Task: estimate the HSE06 ΔSCF on r²SCAN+rVV10 geometries result for a C atom (bonded to 3 H and C; one of 5 alike) of intact adsorbed Ta(OEt)5 on SiO$_2$(101) (α-cristobalite, single SiOH: 4.9 nm⁻²) (adsorbed at an areal density of 0.61/nm²) (remark: not checked against measurements).
Answer: core-level C 1s binding-energy shift (relative to C bonded to 3 H and C in gaseous Ta(OEt)5) -0.33 eV